DFT results

r2SCAN+rVV10 predicts that the (11-20) surface of BaMnP2S8 in P-3 (8.7 Å film) (remark: doubtful: the cell isn't fully relaxed) has a magnetization M of 0.25 μB/atom.
PBEsol+SOC predicts that FeNb2(100) surface in I4/mcm (d_slab = 6.0 Å) has a magnetization M of 0.63 μB/atom.
r²SCAN gives a (110) film of FeCoZn (about 10 Å thick, with Ir for the outermost Co) a magnetization M of 1.34 μB/atom.
HISS predicts that Ni3PtFe2Mn4 in P4mm (remark: doubtful: the run may have ended in a false, metastable or unconverged electronic or spin state) has a magnetization M of 2.11 μB/atom.
HSE predicts that CoTiSr2Ba2O8 in Amm2 has a magnetization M of 0.07 μB/atom.
HSE gives GdNaSe2(11-20) surface in R-3m (d_slab = 8.3 Å) a magnetization M of 1.75 μB/atom.
HSE predicts that FeTaZr2(110) surface in P4mm (d_slab = 4.4 Å) has a magnetization M of 0.08 μB/atom.
GGA-PBEsol gives Co3Fe2Mn in P4/mmm a magnetization M of 2.26 μB/atom.
GAM predicts that Fe3B4 in Immm has a magnetization M of 0.67 μB/atom.
GGA-PBEsol predicts that Sn6Fe4Y(001) surface in I-42m (d_slab = 14.1 Å) (remark: doubtful) has a magnetization M of 0.28 μB/atom.
r²SCAN predicts that CoIr3(100) surface in I4/mmm (d_slab = 7.5 Å) has a magnetization M of 0.76 μB/atom.
GGA-PBEsol predicts that NaCl-type gadolinium monobismuthide(001) surface (d_slab = 12.6 Å) has a magnetization M of 3.50 μB/atom.
r²SCAN predicts that Cu2Pt3Co in Pmm2 has a magnetization M of 0.46 μB/atom.
mBEEF predicts that Al2Pt2Co2NbTi in C222 has a magnetization M of 0.28 μB/atom.
r²SCAN gives Sn2Ni4Sm in I4/mcm a magnetization M of 0.83 μB/atom.
HISS gives V2PtSe6 in C2/m a magnetization M of 0.31 μB/atom.